DFT results

r2SCAN+rVV10 predicts that monoclinic Ba2LaIn2Bi4 in C2/m has a CIE 1976 lightness of 73, a CIELAB a* (+ red, − green) of -2, a CIELAB b* (+ yellow, − blue) of -3 and a CIELAB chroma C* of 3.

DFT-r2SCAN predicts that glaserite-type Rb3NaRu2O8 has a mean Bader effective charge Q_B of Rb of 0.88 e, a mean Bader effective charge Q_B of Na of 0.90 e, a mean Bader effective charge Q_B of Ru of 2.06 e and a mean Bader effective charge Q_B of O of -0.96 e.

DFT-r2SCAN predicts that cubic Cs4KZn3F12 in Im-3m has a Zn atomic magnetic moment μ(Zn) of 0.11 μ_B.

DFT-HSE06 predicts that monoclinic PtSeS in C2/m has a calculated VBM–CBM gap of 1.20 eV.